Calculated properties

Calculations on AlB3N4 (space group No. 215) with LDA yield a mixing energy relative to BN and AlN in the F-43m structure of 290.0 meV atom⁻¹.